Calculated properties

compound; system; method; remark; result
surface reaction CCHCHC(C)CHC_ads → CCHCHCCHC_ads + C_ads over Ru(0001); -; harmonic transition-state theory on RPBE//rev-vdW-DF2; -; "log10 of the forward rate constant in s⁻¹ (200 °C) 4.7; log10 of the forward rate constant in s⁻¹ (300 °C) 6.3; log10 of the forward rate constant in s⁻¹ (400 °C) 7.3; log10 of the backward rate constant in s⁻¹ (300 °C, per site at unit coverages) 4.0"
OH-terminated amorphous SiO2 (4.1 OH nm⁻²); "reaction O-H* + MoCl5 → O-MoCl4* + HCl at a full inhibitor layer of (3-aminopropyl)triethoxysilane (bound by APTES + H* → SiC7H18NO2* + C2H6O; 1.4 per nm²), 1.45 nm² cell, gas at 10 Pa"; transition-state theory on optB88-vdW//r²SCAN+rVV10; "not checked against measurements; an unconfirmed saddle; one patch of a glass that a learned potential made; the slab has a lower form; with estimated vibrations"; log10 of the rate constant of the reaction from the adsorbed state in s⁻¹ (400 °C) 5.0